Computed values

crystal; functional; remark; result
crystalline HfNbC2/HfO2, interfacial oxygen 2 nm⁻²; r2SCAN; "a learned potential made the glass; this method failed its lab check"; effective work function (EWF) 5.103 eV
crystalline HfTaN2 on amorphous ZrO2; r2SCAN; "a learned potential made the glass; this method failed its lab check"; effective work function (EWF) 4.005 eV
crystalline IrV/Al2O3, interfacial oxygen 7 nm⁻²; r2SCAN; "a learned potential made the glass; this method failed its lab check"; effective work function (EWF) 5.554 eV
largely disordered Lu3Pt/ZrO2, interfacial oxygen 4.5 nm⁻²; r2SCAN; "a learned potential made the glass; this method failed its lab check"; effective work function (EWF) 3.298 eV
largely disordered AuCd/HfO2, interfacial oxygen 2 nm⁻²; r2SCAN; "a learned potential made the glass; this method failed its lab check"; effective work function (EWF) 4.798 eV
W3Ir on amorphous Al2O3; r2SCAN; "a learned potential made the glass; this method failed a lab check: effective work function on HfO₂"; effective work function (EWF) 4.213 eV
largely disordered AlHf/ZrO2, interfacial oxygen 4.5 nm⁻²; r2SCAN; "a learned potential made the glass; this method failed its lab check"; effective work function (EWF) 3.514 eV
TaSi3/Al2O3; r2SCAN; "a learned potential made the glass; this method failed a lab check: effective work function on HfO₂"; effective work function (EWF) 4.147 eV
Ni on amorphous SiO2; r2SCAN; a learned potential made the glass; "effective work function (EWF) 4.533 eV; electrode work function (WF) after interface cleavage 4.508 eV; unrelaxed work of separation 0.875 J m-2"
crystalline Sc3Lu/HfO2, interfacial oxygen 7 nm⁻²; r2SCAN; "a learned potential made the glass; this method failed its lab check"; effective work function (EWF) 3.301 eV
Nb3Ba on amorphous Al2O3; r2SCAN; "a learned potential made the glass; this method failed a lab check: effective work function on HfO₂"; effective work function (EWF) 3.216 eV
crystalline Ta3AlC4/Al2O3, interfacial oxygen 4.5 nm⁻²; r2SCAN; "a learned potential made the glass; this method failed its lab check"; effective work function (EWF) 4.159 eV